DFT results

r²SCAN+rVV10 on r²SCAN geometries predicts that the recoil ejection of MoH from the surface of clean Mo(110) + 7.2 H/nm² (kick along the outward normal to the group MoH as a whole with ligands that it shared with its neighbours, which has 10 Mo-Mo, 1 Mo-H and 2 H-Mo bonds to the surface and whose Mo lies 1.11 Å below the highest atom, 0.84 nm² cell at 0 K) (remark: the same calculation in r2SCAN missed its lab check on differences between elements' cohesive energies) has a frozen-atom removal energy (to take neutral MoH far away with every atom frozen) of 9.20 eV.
RPBE on r²SCAN geometries predicts that the recoil ejection of H2O from the surface of hydroxylated monoclinic HfO2(-111), with 2.3 terminal OH, 2.3 bridging OH and 2.3 H2O per nm² (kick along the outward normal to the group H2O as a whole, which has 1 O-Hf bond to the surface and whose O lies 0.25 Å below the highest atom, 1.31 nm² cell at 0 K) (remark: not checked against measurements) has a frozen-atom removal energy (to take neutral H2O far away with every atom frozen) of 1.03 eV.
HSE06 on r²SCAN geometries gives the recoil ejection of Ge from the surface of dimerized Si₀.₅Ge₀.₅(100) (2×1) with one H adsorbed on every dimer atom (kick along the outward normal to the Ge atom, which has 3 Ge-Ge and 1 Ge-Si bonds to the surface and lies 2.66 Å below the highest atom, 1.22 nm² cell at 0 K) (remark: not checked against measurements) a frozen-atom removal energy (to take neutral Ge far away with every atom frozen) of 7.91 eV.
r²SCAN+rVV10 on r²SCAN geometries gives the recoil ejection of O from the surface of pristine Ge(100) in the p(2×2) buckled-dimer reconstruction after an uptake of 1.6 O atoms nm⁻² (kick along the outward normal to the O atom, which has 2 O-Ge bonds to the surface and lies 0.10 Å below the highest atom, 1.28 nm² cell at 0 K) (remark: the same calculation in r2SCAN missed its lab check on differences between elements' cohesive energies) a frozen-atom removal energy (to take neutral O far away with every atom frozen) of 6.20 eV.
PBEsol on r²SCAN geometries predicts that the recoil ejection of O from the surface of TiN(100) with 2 O substituted for each N at 5.6 per nm², from the bare surface (kick along the outward normal to the O atom, which has 4 O-Ti bonds to the surface and lies 2.09 Å below the highest atom, 0.71 nm² cell at 0 K) (remark: not checked against measurements) has a frozen-atom removal energy (to take neutral O far away with every atom frozen) of 9.04 eV.
HSE06 on r²SCAN geometries gives the recoil ejection of ZnCl from the surface of rearranged form of amorphous InGaZnO4 with OH, then modified (added HCl: 5.2 per nm²) (kick along the outward normal to the group ZnCl as a whole, which has 1 Zn-O and 2 Zn-Cl bonds to the surface and whose Zn lies 1.47 Å below the highest atom, 1.16 nm² cell at 0 K) (remark: not checked against measurements; a learned potential made the glass) a frozen-atom removal energy (to take neutral ZnCl far away with every atom frozen) of 6.19 eV.
r2SCAN gives the recoil ejection of W from the surface of clean W(110) + 4.7 H/nm² (kick along the outward normal to the W atom, which has 10 W-W and 2 W-H bonds to the surface and lies 1.11 Å below the highest atom, 0.85 nm² cell at 0 K) (remark: this method missed its lab check on differences between elements' cohesive energies; the free atom's calculated spin isn't the real one's) a frozen-atom removal energy (to take neutral W far away with every atom frozen) of 10.29 eV.
HSE06 on r²SCAN geometries gives the recoil ejection of H from the surface of H-passivated Si(111) (initially one H per top-layer Si) with HF added at a coverage of 5.2 nm⁻² (kick along the outward normal to the H atom, which has 1 H-Si bond to the surface and lies 1.44 Å below the highest atom, 1.15 nm² cell at 0 K) (remark: the same calculation in r2SCAN missed its lab check on differences between elements' cohesive energies) a frozen-atom removal energy (to take neutral H far away with every atom frozen) of 3.70 eV.